Compound	Space group	Case	Functional	Remark	Result
Nb3Si	I-4	r2SCAN structure	PBEsol + Boltzmann transport with a constant relaxation time	the same calculation in r2SCAN missed its lab check on Hall coefficients for a constant mean free path; a component's sign depends on the scattering that is assumed	ordinary RH at 295 K (H ∥ a, low-field limit, negative if electron-like) -2.24 ×10⁻¹⁰ m³/C; initial slope dρ_H/dB of the ordinary Hall resistivity at 295 K for B ∥ c (negative if electron-like) 2.73 ×10⁻¹⁰ m³/C; ordinary Hall effect (OHE) coefficient averaged over orientations at 295 K (weak field, negative for electrons) -0.587 ×10⁻¹⁰ m³/C
SrNiSn3	I4mm, No. 107	after r2SCAN structural relaxation	r2SCAN + Boltzmann transport with a constant mean free path	this method missed its lab check; a component's sign depends on the scattering that is assumed; the bands' parts of the mean Hall coefficient nearly cancel, so unequal scattering could change even its sign	ordinary RH at 295 K (H ∥ a, low-field limit, negative if electron-like) 1.51 ×10⁻¹⁰ m³/C; initial slope dρ_H/dB of the ordinary Hall resistivity at 295 K for B ∥ c (negative if electron-like) -0.264 ×10⁻¹⁰ m³/C; ordinary Hall effect (OHE) coefficient averaged over orientations at 295 K (weak field, negative for electrons) 0.917 ×10⁻¹⁰ m³/C
V3S	I-42m	r2SCAN structure	HSE06 + Boltzmann transport with a constant mean free path	the same calculation in r2SCAN missed its lab check	ordinary RH at 295 K (H ∥ a, low-field limit, negative if electron-like) -4.72 ×10⁻¹⁰ m³/C; initial slope dρ_H/dB of the ordinary Hall resistivity at 295 K for B ∥ c (negative if electron-like) 10.2 ×10⁻¹⁰ m³/C; ordinary Hall effect (OHE) coefficient averaged over orientations at 295 K (weak field, negative for electrons) 0.255 ×10⁻¹⁰ m³/C
Ti2AlC MAX phase	P63/mmc	r2SCAN structure	LAK + Boltzmann transport with a constant relaxation time	the same calculation in r2SCAN missed its lab check on Hall coefficients for a constant mean free path; so anisotropic that a polycrystal's value can lie far from the mean	ordinary RH at 295 K (H ∥ a, low-field limit, negative if electron-like) -6.63 ×10⁻¹⁰ m³/C; initial slope dρ_H/dB of the ordinary Hall resistivity at 295 K for B ∥ c (negative if electron-like) 1.14 ×10⁻¹⁰ m³/C; ordinary Hall effect (OHE) coefficient averaged over orientations at 295 K (weak field, negative for electrons) -4.04 ×10⁻¹⁰ m³/C
InTaS2	P63/mmc	r2SCAN structure	r2SCAN+SOC + Boltzmann transport with a constant relaxation time	the same calculation in r2SCAN missed its lab check on Hall coefficients for a constant mean free path; without dispersion, so weakly bound layers or chains may lie too far apart; so anisotropic that a polycrystal's value can lie far from the mean	ordinary RH at 295 K (H ∥ a, low-field limit, negative if electron-like) 1.16 ×10⁻¹⁰ m³/C; initial slope dρ_H/dB of the ordinary Hall resistivity at 295 K for B ∥ c (negative if electron-like) -2.55 ×10⁻¹⁰ m³/C; ordinary Hall effect (OHE) coefficient averaged over orientations at 295 K (weak field, negative for electrons) -0.075 ×10⁻¹⁰ m³/C
Ca2SnGe2	P4/mbm, No. 127	after r2SCAN structural relaxation	r2SCAN + Boltzmann transport with a constant relaxation time	this method missed its lab check on Hall coefficients for a constant mean free path	ordinary RH at 295 K (H ∥ a, low-field limit, negative if electron-like) -0.681 ×10⁻¹⁰ m³/C; initial slope dρ_H/dB of the ordinary Hall resistivity at 295 K for B ∥ c (negative if electron-like) 5.37 ×10⁻¹⁰ m³/C; ordinary Hall effect (OHE) coefficient averaged over orientations at 295 K (weak field, negative for electrons) 1.34 ×10⁻¹⁰ m³/C
Ti3Ni4	R-3, No. 148	after r2SCAN structural relaxation	LAK + Boltzmann transport with a constant relaxation time	the same calculation in r2SCAN missed its lab check on Hall coefficients for a constant mean free path	ordinary RH at 295 K (H ∥ a, low-field limit, negative if electron-like) 1.80 ×10⁻¹⁰ m³/C; initial slope dρ_H/dB of the ordinary Hall resistivity at 295 K for B ∥ c (negative if electron-like) -0.217 ×10⁻¹⁰ m³/C; ordinary Hall effect (OHE) coefficient averaged over orientations at 295 K (weak field, negative for electrons) 1.13 ×10⁻¹⁰ m³/C
YNi4As2	P42/mnm, No. 136	after r2SCAN structural relaxation	r2SCAN + Boltzmann transport with a constant mean free path	this method missed its lab check; a component's sign depends on the scattering that is assumed; the bands' parts of the mean Hall coefficient nearly cancel, so unequal scattering could change even its sign	ordinary RH at 295 K (H ∥ a, low-field limit, negative if electron-like) -1.07 ×10⁻¹⁰ m³/C; initial slope dρ_H/dB of the ordinary Hall resistivity at 295 K for B ∥ c (negative if electron-like) 2.72 ×10⁻¹⁰ m³/C; ordinary Hall effect (OHE) coefficient averaged over orientations at 295 K (weak field, negative for electrons) 0.195 ×10⁻¹⁰ m³/C
Au2InGa2	P63/mmc, No. 194	after r2SCAN structural relaxation	LAK + Boltzmann transport with a constant mean free path	the same calculation in r2SCAN missed its lab check	ordinary RH at 295 K (H ∥ a, low-field limit, negative if electron-like) 0.599 ×10⁻¹⁰ m³/C; initial slope dρ_H/dB of the ordinary Hall resistivity at 295 K for B ∥ c (negative if electron-like) 0.519 ×10⁻¹⁰ m³/C; ordinary Hall effect (OHE) coefficient averaged over orientations at 295 K (weak field, negative for electrons) 0.572 ×10⁻¹⁰ m³/C
LaAuSn	P63mc, No. 186	after r2SCAN structural relaxation	PBEsol + Boltzmann transport with a constant relaxation time	the same calculation in r2SCAN missed its lab check on Hall coefficients for a constant mean free path; its Fermi surface is small, so slight doping could change this greatly	ordinary RH at 295 K (H ∥ a, low-field limit, negative if electron-like) 229 ×10⁻¹⁰ m³/C; initial slope dρ_H/dB of the ordinary Hall resistivity at 295 K for B ∥ c (negative if electron-like) 383 ×10⁻¹⁰ m³/C; ordinary Hall effect (OHE) coefficient averaged over orientations at 295 K (weak field, negative for electrons) 280 ×10⁻¹⁰ m³/C
D03 Ni3Sb	-	after r2SCAN structural relaxation	r2SCAN+SOC + Boltzmann transport with a constant mean free path	the same calculation in r2SCAN missed its lab check; the lattice has imaginary phonons at 295 K in one or more functionals	295 K ordinary Hall coeff. (low field, − for electrons, + for holes) 0.135 ×10⁻¹⁰ m³/C
Nb7As4	C2/m, No. 12	r²SCAN geometry, b < c < a setting	r2SCAN+SOC + Boltzmann transport with a constant relaxation time	the same calculation in r2SCAN missed its lab check on Hall coefficients for a constant mean free path; a component's sign depends on the scattering that is assumed	ordinary Hall effect (OHE) coefficient averaged over orientations at 295 K (weak field, negative for electrons) -2.79 ×10⁻¹⁰ m³/C
Ru2Al3	I4/mmm	r2SCAN structure	HSE06 + Boltzmann transport with a constant relaxation time	the same calculation in r2SCAN missed its lab check on Hall coefficients for a constant mean free path; so anisotropic that a polycrystal's value can lie far from the mean	ordinary RH at 295 K (H ∥ a, low-field limit, negative if electron-like) 3.85 ×10⁻¹⁰ m³/C; initial slope dρ_H/dB of the ordinary Hall resistivity at 295 K for B ∥ c (negative if electron-like) 3.21 ×10⁻¹⁰ m³/C; ordinary Hall effect (OHE) coefficient averaged over orientations at 295 K (weak field, negative for electrons) 3.63 ×10⁻¹⁰ m³/C
WC-type NbN	P-6m2	r2SCAN structure	r2SCAN + Boltzmann transport with a constant relaxation time	this method missed its lab check on Hall coefficients for a constant mean free path	ordinary RH at 295 K (H ∥ a, low-field limit, negative if electron-like) 115 ×10⁻¹⁰ m³/C; initial slope dρ_H/dB of the ordinary Hall resistivity at 295 K for B ∥ c (negative if electron-like) 73.6 ×10⁻¹⁰ m³/C; ordinary Hall effect (OHE) coefficient averaged over orientations at 295 K (weak field, negative for electrons) 101 ×10⁻¹⁰ m³/C
Ta3Be2	P4/mbm, No. 127	after r2SCAN structural relaxation	r2SCAN+SOC + Boltzmann transport with a constant relaxation time	the same calculation in r2SCAN missed its lab check on Hall coefficients for a constant mean free path	ordinary RH at 295 K (H ∥ a, low-field limit, negative if electron-like) 0.402 ×10⁻¹⁰ m³/C; initial slope dρ_H/dB of the ordinary Hall resistivity at 295 K for B ∥ c (negative if electron-like) 1.66 ×10⁻¹⁰ m³/C; ordinary Hall effect (OHE) coefficient averaged over orientations at 295 K (weak field, negative for electrons) 0.820 ×10⁻¹⁰ m³/C
antiperovskite La3AlN	Pm-3m	r2SCAN structure	LAK + Boltzmann transport with a constant mean free path	the same calculation in r2SCAN missed its lab check; without dispersion, so weakly bound layers or chains may lie too far apart	295 K ordinary Hall coeff. (low field, − for electrons, + for holes) -4.72 ×10⁻¹⁰ m³/C